Calculated properties

Within Boltzmann equation in the hybrid HSE06, Li2O [Fm-3m] (temperature: 300, grain: 20) is found to have a mean lattice thermal conductivity at 300 K by the Boltzmann equation in HSE06 of 20.81 W/(m K), a lattice thermal conductivity in its worst direction at 300 K by the Boltzmann equation in HSE06 of 20.81 W/(m K), a ratio of the best direction's lattice thermal conductivity to the worst's at 300 K by the Boltzmann equation in HSE06 of 1.00, a mean width of the phonons, as a share of their frequency, at 300 K by the Boltzmann equation in HSE06 of 2.26 %, a share of the lattice thermal conductivity that is tunnelling between modes at 300 K by the Boltzmann equation in HSE06 of 3.16 % and a mean lattice thermal conductivity in HSE06 at 300 K in grains of 20 nm of 12.3 W/(m K). Within isotropic Eliashberg theory in r2SCAN, Sc₃SeS₂ [Fddd, orthorhombic] is found to have a superconducting temperature by isotropic Eliashberg theory in r2SCAN of 3.1 K. Within r2SCAN meta-GGA, calcium zirconium titanium nitride (Ca₇ZrTi₈N₁₆) [P4mm, tetragonal] is found to have a formation energy of -1.60 eV/atom. Within r2SCAN meta-GGA, the (0 0 1) surface of Tl₃In₃Se₂S₄ [C2/m, monoclinic] is found to have an ionization potential of 4.44 eV.